Calculated properties

DFT-PBEsol run on hydroxylated α-cristobalite SiO₂(101) (single silanols, 4.9 OH/nm²), band of the torsion of OH bonded to Si (one mode per cell) at the reacting site before the step Hf-O-H* + InMe3 → Hf-O-InMe2* + CH4 (earlier: HfCl4 binds at O-H and loses Cl as HCl, then H2O replaces the grafted group's Cl with OH, releasing HCl (three times)), 1.6 nm² cell (remark: not checked against measurements; rough, from few k-points) finished: infrared intensity (per cell, summed over both in-plane directions) = 77 km/mol
rev-vdW-DF2//r2SCAN+rVV10 run on Ru(101̄0) bearing 1.1 terrace F per nm², etch step *RuO2F + *F → RuO2F2(g) (the Ru is an adatom, and takes F from the terrace), 0.92 nm² cell (remark: not checked against measurements; its electronic state is in doubt; r2SCAN+rVV10's magnetism here may be an artefact) finished: desorption energy of the gaseous product = 5.49 eV, desorption energy of the gaseous product (from its lowest adsorbed form found) = 6.41 eV